First-principles data

When NO2SrTa (space group Pmc21, no. 26) (uniaxially strained by -2% along [010]) is calculated with HSE06, the onset of strong absorption (10 per μm) is 3.868 eV, the reflectance at 589 nm is 16.98 %, the refractive index at 589 nm is 2.402, the extinction coefficient at 589 nm is 0.000, the refractive index at 193 nm is 2.280 and the extinction coefficient at 193 nm is 0.919. When GeRh4Sc2Sn (space group P4/nmm, no. 129) is calculated with PET-OMat-S (machine-learned potential), the shear modulus (Hill average) is 68.14 GPa, the Young's modulus (Hill average) is 178.8 GPa, the elastic constant C11 is 226.2 GPa, the elastic constant C12 is 123.1 GPa, the elastic constant C13 is 126.9 GPa and the elastic constant C33 is 223.3 GPa.